DFT results

crystal  symmetry  functional  calculated bandgap energy [eV]
RbKMnSe2S  C2/m, no. 12  r²SCAN+rVV10  0.38